First-principles data

Mg2CdSeS2 (space group Cmc21, #36) (at 300 K) was studied in r²SCAN+rVV10, where its lattice thermal conductivity equals 6.5 W/(m K), its isotopically pure lattice thermal conductivity equals 6.6 W/(m K), its lattice thermal conductivity in 100 nm grains equals 3.2 W/(m K), its lattice thermal diffusivity equals 4.2 mm²/s, its isochoric heat capacity equals 1.54 MJ/(m³ K) and its heat capacity weighted anharmonic linewidth percent of frequency equals 1.2. Within r²SCAN, sodium indate (NaInO2) (space group R-3m, #166) (at 600 K) is found to have a lattice thermal conductivity (a) of 6.3 W/(m K), a lattice thermal conductivity (b) of 6.3 W/(m K) and a lattice thermal conductivity (c) of 2.5 W/(m K). scandium oxysulfide (Sc2O2S) (space group P63/mmc, #194) (at 600 K) was studied in r²SCAN, where its lattice thermal conductivity equals 7.0 W/(m K), its isotopically pure lattice thermal conductivity equals 7.1 W/(m K), its lattice thermal conductivity in 100 nm grains equals 5.9 W/(m K), its lattice thermal diffusivity equals 2.4 mm²/s, its isochoric heat capacity equals 2.88 MJ/(m³ K) and its heat capacity weighted anharmonic linewidth percent of frequency equals 2.5. Within r²SCAN, Ba2Mn2As2O (space group C2/m, #12) (at 300 K) is found to have a lattice thermal conductivity of 3.4 W/(m K), an isotopically pure lattice thermal conductivity of 3.4 W/(m K), a lattice thermal conductivity in 100 nm grains of 2.4 W/(m K), a lattice thermal diffusivity of 2.0 mm²/s, an isochoric heat capacity of 1.68 MJ/(m³ K) and a heat capacity weighted anharmonic linewidth percent of frequency of 1.5. CaZnCoF6 (space group P-31c) (at 300 K) was studied in r²SCAN+U, where its lattice thermal conductivity (a) equals 5.8 W/(m K), its lattice thermal conductivity (b) equals 5.8 W/(m K) and its lattice thermal conductivity (c) equals 4.3 W/(m K). Within r²SCAN+U+rVV10, NiHfCl6 (nickel hafnium chloride) (space group P-31c, #163) (at 600 K) is found to have a lattice thermal conductivity of 1.1 W/(m K), an isotopically pure lattice thermal conductivity of 1.1 W/(m K), a lattice thermal conductivity in 100 nm grains of 0.96 W/(m K), a lattice thermal diffusivity of 0.65 mm²/s, an isochoric heat capacity of 1.69 MJ/(m³ K) and a heat capacity weighted anharmonic linewidth percent of frequency of 5.7. PbFCl-type CaHCl (space group P4/nmm) (at 300 K) was studied in r²SCAN, where its lattice thermal conductivity (a) equals 6.3 W/(m K), its lattice thermal conductivity (b) equals 6.3 W/(m K) and its lattice thermal conductivity (c) equals 3.5 W/(m K). Sr2ZnGe2O7 melilite (at 300 K) was studied in r²SCAN, where its lattice thermal conductivity (a) equals 1.3 W/(m K), its lattice thermal conductivity (b) equals 1.3 W/(m K) and its lattice thermal conductivity (c) equals 0.97 W/(m K). Sc2IrO6 (scandium iridium oxide) (space group P42/mnm, #136) (at 300 K) was studied in r²SCAN, where its lattice thermal conductivity (a) equals 13 W/(m K), its lattice thermal conductivity (b) equals 13 W/(m K) and its lattice thermal conductivity (c) equals 14 W/(m K). La4CuO7 (lanthanum copper oxide) (space group C2/m, #12) (at 300 K) was studied in r²SCAN, where its lattice thermal conductivity equals 3.9 W/(m K), its isotopically pure lattice thermal conductivity equals 3.9 W/(m K), its lattice thermal conductivity in 100 nm grains equals 2.9 W/(m K), its lattice thermal diffusivity equals 1.7 mm²/s, its isochoric heat capacity equals 2.33 MJ/(m³ K) and its heat capacity weighted anharmonic linewidth percent of frequency equals 3.2. Within r²SCAN, CuIrSiS4 (space group Imma, #74) (at 300 K) is found to have a lattice thermal conductivity (a) of 16 W/(m K), a lattice thermal conductivity (b) of 19 W/(m K) and a lattice thermal conductivity (c) of 17 W/(m K). sodium tetrasulfide (NaS2) (space group I-42d, #122) (at 300 K) was studied in r²SCAN, where its lattice thermal conductivity equals 0.63 W/(m K), its isotopically pure lattice thermal conductivity equals 0.63 W/(m K), its lattice thermal conductivity in 100 nm grains equals 0.58 W/(m K), its lattice thermal diffusivity equals 0.38 mm²/s, its isochoric heat capacity equals 1.67 MJ/(m³ K) and its heat capacity weighted anharmonic linewidth percent of frequency equals 7.1. Within r²SCAN, Ba3Ho2Cu2PtO10 (space group C2/m, #12) (at 300 K) is found to have a lattice thermal conductivity (a) of 3.7 W/(m K), a lattice thermal conductivity (b) of 4.2 W/(m K) and a lattice thermal conductivity (c) of 3.9 W/(m K). rock-salt NaBr (space group Fm-3m) (at 300 K) was studied in r²SCAN+rVV10, where its lattice thermal conductivity equals 3.7 W/(m K), its isotopically pure lattice thermal conductivity equals 3.7 W/(m K), its lattice thermal conductivity in 100 nm grains equals 2.5 W/(m K), its lattice thermal diffusivity equals 2.4 mm²/s, its isochoric heat capacity equals 1.57 MJ/(m³ K) and its heat capacity weighted anharmonic linewidth percent of frequency equals 4.7. Experiment gives it a thermal conductivity of 2.5 W/(m K) (273 K, sample pressed at 8000 atm). L10 manganese aluminum (at 600 K) was studied in r²SCAN (remark: metallic, and in good metals electrons carry most of the heat; by PBEsol, their part is 52 W/(m K) at 300 K; the lattice part leaves out scattering by electrons, so may be too high), where its lattice thermal conductivity equals 12 W/(m K), its isotopically pure lattice thermal conductivity equals 12 W/(m K), its lattice thermal conductivity in 100 nm grains equals 10 W/(m K), its lattice thermal diffusivity equals 4.2 mm²/s, its isochoric heat capacity equals 2.89 MJ/(m³ K) and its heat capacity weighted anharmonic linewidth percent of frequency equals 1.4. Within r²SCAN, SrLaCuGaO5 (space group Cm, #8) (at 300 K) is found to have a lattice thermal conductivity (a) of 2.6 W/(m K), a lattice thermal conductivity (b) of 2.0 W/(m K) and a lattice thermal conductivity (c) of 2.9 W/(m K). Mg3CrN4 (space group Pmn21) (at 600 K) was studied in r²SCAN, where its lattice thermal conductivity equals 12 W/(m K), its isotopically pure lattice thermal conductivity equals 12 W/(m K), its lattice thermal conductivity in 100 nm grains equals 8.1 W/(m K), its lattice thermal diffusivity equals 3.9 mm²/s, its isochoric heat capacity equals 3.10 MJ/(m³ K) and its heat capacity weighted anharmonic linewidth percent of frequency equals 1.9. hexagonal lanthanum chloride (at 300 K) was studied in r²SCAN+rVV10, where its lattice thermal conductivity (a) equals 2.2 W/(m K), its lattice thermal conductivity (b) equals 2.2 W/(m K) and its lattice thermal conductivity (c) equals 3.6 W/(m K). Ba2Sr2Y2Cu6O13 (space group Fmm2, #42) (at 300 K) was studied in r²SCAN, where its lattice thermal conductivity equals 2.1 W/(m K), its isotopically pure lattice thermal conductivity equals 2.1 W/(m K), its lattice thermal conductivity in 100 nm grains equals 1.9 W/(m K), its lattice thermal diffusivity equals 0.82 mm²/s, its isochoric heat capacity equals 2.57 MJ/(m³ K) and its heat capacity weighted anharmonic linewidth percent of frequency equals 4.5. Within r²SCAN, Mg2GeS4 (space group Pnma) (at 300 K) is found to have a lattice thermal conductivity of 4.2 W/(m K), an isotopically pure lattice thermal conductivity of 4.2 W/(m K), a lattice thermal conductivity in 100 nm grains of 2.8 W/(m K), a lattice thermal diffusivity of 2.3 mm²/s, an isochoric heat capacity of 1.78 MJ/(m³ K) and a heat capacity weighted anharmonic linewidth percent of frequency of 1.7. Within r²SCAN, gadolinium oxytelluride (Gd2O2Te) (space group I4/mmm, #139) (at 300 K) is found to have a lattice thermal conductivity (a) of 6.7 W/(m K), a lattice thermal conductivity (b) of 6.7 W/(m K) and a lattice thermal conductivity (c) of 2.0 W/(m K). Within r²SCAN, K6Pb2O5 (potassium lead oxide) (space group P-1, #2) (at 300 K) is found to have a lattice thermal conductivity of 1.0 W/(m K), an isotopically pure lattice thermal conductivity of 1.0 W/(m K), a lattice thermal conductivity in 100 nm grains of 0.81 W/(m K), a lattice thermal diffusivity of 0.62 mm²/s, an isochoric heat capacity of 1.66 MJ/(m³ K) and a heat capacity weighted anharmonic linewidth percent of frequency of 4.5. RuP2O7 (space group P-1, #2) (at 600 K) was studied in r²SCAN, where its lattice thermal conductivity (a) equals 4.6 W/(m K), its lattice thermal conductivity (b) equals 3.9 W/(m K) and its lattice thermal conductivity (c) equals 3.4 W/(m K). Within r²SCAN, La2MnZnAs2O2 (space group P-4m2, #115) (at 300 K) is found to have a lattice thermal conductivity (a) of 9.5 W/(m K), a lattice thermal conductivity (b) of 9.5 W/(m K) and a lattice thermal conductivity (c) of 4.1 W/(m K).